First-principles data

tantalum dioxide fluoride (space group P3_121) | r2SCAN+rVV10 | ΔH_f: -3.29 eV per atom